Computed values

[HSE06 + transition-state theory with a kT/h prefactor] oxygen vacancy near the a-HfO2/a-In3GaZn2O8 interface, 0.0 Å into the amorphous HfO2 from interface 2, total charge +1, reaction: H in the O vacancy → the vacancy + H on a nearby anion (remark: one path at one site in one model; the reactants have a lower arrangement; not checked against measurements): lg(kf/s⁻¹), ZPE-corrected, at 125 °C = -3.1, lg(kf/s⁻¹), ZPE-corrected, at 400 °C = 3.7
[HSE06 + transition-state theory with a kT/h prefactor] host O atom near the interface of a-Al2O3 on a-InGa3Zn2O8, 0.7 Å into the amorphous Al2O3 from interface 1, total charge +1, reaction: O-H → H on another O, sought towards the channel's middle (remark: one path at one site in one model; the reactants have a lower arrangement; not checked against measurements): lg(kf/s⁻¹), ZPE-corrected, at 125 °C = 9.9, lg(kf/s⁻¹), ZPE-corrected, at 400 °C = 11.4
[HISS + transition-state theory with a kT/h prefactor] (001) silicon with a SiO2 overlayer, Si dangling bond (backed by three Si, a model of the Pb1 centre) near the interface, 0.6 Å into the Si from interface 2, total charge 0, reaction: Si-H + HF → Si-F + H2 (remark: one path at one site in one model; not checked against measurements): lg(kf/s⁻¹), ZPE-corrected, at 125 °C = -7.8, lg(kf/s⁻¹), ZPE-corrected, at 400 °C = 0.9
[r2SCAN+rVV10 + transition-state theory with a kT/h prefactor] N dangling bond (backed by two Si and one Ga) near the interface of Si3N4 on the polar faces of GaN, 1.3 Å into the amorphous Si3N4 from interface 1, the Ga face, (0001), of GaN against Si3N4, total charge 0, reaction: N-H + H′2 → N-H′ + HH′ (remark: one path at one site in one model; an end point may not be fully relaxed; more than one step, with one saddle converged; not checked against measurements): lg(kf/s⁻¹), ZPE-corrected, at 125 °C = -0.1, lg(kf/s⁻¹), ZPE-corrected, at 400 °C = 5.4
[HISS + transition-state theory with a kT/h prefactor] Si_2O≡Si dangling bond near the Si(001)/Al2O3 interface, 0.6 Å into the Si from interface 1, the upper (001) face of Si against Al2O3, total charge 0, reaction: Si• + HF → Si-F + H (remark: one path at one site in one model; a route with other bond changes is lower; the released atom ends up bonded, not free; not checked against measurements): lg(kf/s⁻¹), ZPE-corrected, at 125 °C = -7.2, lg(kf/s⁻¹), ZPE-corrected, at 400 °C = 1.3, common logarithm of the zero-point-corrected back-reaction rate in s⁻¹ at 125 °C = -11.0, common logarithm of the zero-point-corrected back-reaction rate in s⁻¹ at 400 °C = -1.0
[HISS + transition-state theory with a kT/h prefactor] host O atom near the interface of a-HfO2 on a-InGa3Zn2O8, 0.9 Å into the amorphous HfO2 from interface 2, total charge +1, reaction: O-H → H on another O, sought towards the channel's middle (remark: one path at one site in one model; the reactants have a lower arrangement; not checked against measurements): lg(kf/s⁻¹), ZPE-corrected, at 125 °C = 6.8, lg(kf/s⁻¹), ZPE-corrected, at 400 °C = 9.5
[HSE06 + transition-state theory with a kT/h prefactor] an O vacancy near the interface of amorphous HfO2 on amorphous InGaZn4O7, 1.0 Å into the amorphous HfO2 from interface 1, total charge +1, reaction: H in the O vacancy → the vacancy + H on a nearby anion (remark: one path at one site in one model; not checked against measurements): lg(kf/s⁻¹), ZPE-corrected, at 125 °C = -2.4, lg(kf/s⁻¹), ZPE-corrected, at 400 °C = 4.1
[HSE06 + transition-state theory with a kT/h prefactor] SiO2 on Si0.75Ge0.25(110) strained to Si, Si dangling bond (backed by three Si, a centre of the Pb family) near the interface, 0.9 Å into the Si0.75Ge0.25 from interface 1, total charge 0, reaction: Si• + H2 → Si-H + H (remark: one path at one site in one model; the released atom ends up bonded, not free; the reactants have a lower arrangement; this method missed its lab check): lg(kf/s⁻¹), ZPE-corrected, at 125 °C = 2.9, lg(kf/s⁻¹), ZPE-corrected, at 400 °C = 7.2
[r2SCAN+rVV10 + transition-state theory with a kT/h prefactor] ordinary Si-O bond in the near-interface region of a-SiO2 on a-InGaZnO4, model 2, 2.1 Å into the amorphous SiO2 from interface 1, total charge 0, reaction: Si-O + H2 → Si-H + H-O (remark: one path at one site in one model; may include a change elsewhere in the stack; the reactants have a lower arrangement; not checked against measurements): lg(kf/s⁻¹), ZPE-corrected, at 125 °C = -19.8, lg(kf/s⁻¹), ZPE-corrected, at 400 °C = -6.2
[RPBE + transition-state theory with a kT/h prefactor] threefold-coordinated Si atom (O_3≡Si•) near the interface of SiO2 on polar 4H-SiC faces, 4.6 Å into the amorphous SiO2 from interface 1, the Si face, (0001), of 4H-SiC against SiO2, total charge 0, reaction: Si-F + H2O → Si-OH + HF (remark: one path at one site in one model; a higher saddle may be missing; not checked against measurements): lg(kf/s⁻¹), ZPE-corrected, at 125 °C = -5.4, lg(kf/s⁻¹), ZPE-corrected, at 400 °C = 2.3, common logarithm of the zero-point-corrected back-reaction rate in s⁻¹ at 125 °C = -3.2, common logarithm of the zero-point-corrected back-reaction rate in s⁻¹ at 400 °C = 3.6
[RPBE + transition-state theory with a kT/h prefactor] intact Hf–O bond near the amorphous HfO2/amorphous In2O3 interface, 2.0 Å into the amorphous HfO2 from interface 1, total charge 0, reaction: Hf-O + H2 → Hf-H + H-O (remark: one path at one site in one model; may include a change elsewhere in the stack; not checked against measurements): lg(kf/s⁻¹), ZPE-corrected, at 125 °C = 2.1, lg(kf/s⁻¹), ZPE-corrected, at 400 °C = 6.7, common logarithm of the zero-point-corrected back-reaction rate in s⁻¹ at 125 °C = 7.8, common logarithm of the zero-point-corrected back-reaction rate in s⁻¹ at 400 °C = 10.1
[HISS + transition-state theory with a kT/h prefactor] a Si dangling bond (backed by two Si and one O) near the interface of HfO2/SiO2 on Si(001), 0.5 Å into the Si from interface 4, the lower (001) face of Si against SiO2, total charge +1, reaction: Si-H + H on an anion → bare Si + H2 (remark: one path at one site in one model; the reactants have a lower arrangement; the same calculation in HSE06 missed its lab check): lg(kf/s⁻¹), ZPE-corrected, at 125 °C = 2.0, lg(kf/s⁻¹), ZPE-corrected, at 400 °C = 6.7
[HSE06 + transition-state theory with a kT/h prefactor] oxygen vacancy near the a-HfO2/a-InGaZnO4 interface, 2.0 Å into the amorphous InGaZnO4 from interface 2, total charge 0, reaction: the O vacancy + H2 → 2 H on its cations (remark: one path at one site in one model; not checked against measurements): lg(kf/s⁻¹), ZPE-corrected, at 125 °C = 2.9, lg(kf/s⁻¹), ZPE-corrected, at 400 °C = 7.2, common logarithm of the zero-point-corrected back-reaction rate in s⁻¹ at 125 °C = -1.0, common logarithm of the zero-point-corrected back-reaction rate in s⁻¹ at 400 °C = 4.9
[RPBE + transition-state theory with a kT/h prefactor] a Ga dangling bond (backed by three N) near the interface of SiO2 on the polar faces of GaN, 0.7 Å into the GaN from interface 1, the Ga face, (0001), of GaN against SiO2, total charge 0, reaction: Ga• + NH3 → Ga-NH2 + H (remark: one path at one site in one model; the released atom ends up bonded, not free; not checked against measurements): lg(kf/s⁻¹), ZPE-corrected, at 125 °C = -1.2, lg(kf/s⁻¹), ZPE-corrected, at 400 °C = 4.8
[HISS + transition-state theory with a kT/h prefactor] oxygen vacancy near the a-Al2O3/a-In3GaZn2O8 interface, 0.6 Å into the amorphous In3GaZn2O8 from interface 2, total charge +1, reaction: H in the O vacancy → the vacancy + H on a nearby anion (remark: one path at one site in one model; not checked against measurements): lg(kf/s⁻¹), ZPE-corrected, at 125 °C = -9.6, lg(kf/s⁻¹), ZPE-corrected, at 400 °C = -0.2
[RPBE + transition-state theory with a kT/h prefactor] a Si dangling bond (backed by three Si) near the interface of HfO2 on Si(001), 0.7 Å into the Si from interface 2, the lower (001) face of Si against HfO2, total charge 0, reaction: Si• + H2 → Si-H + H (remark: one path at one site in one model; the released atom ends up bonded, not free; the same calculation in HSE06 missed its lab check): lg(kf/s⁻¹), ZPE-corrected, at 125 °C = 2.0, lg(kf/s⁻¹), ZPE-corrected, at 400 °C = 6.7, common logarithm of the zero-point-corrected back-reaction rate in s⁻¹ at 125 °C = 2.1, common logarithm of the zero-point-corrected back-reaction rate in s⁻¹ at 400 °C = 6.7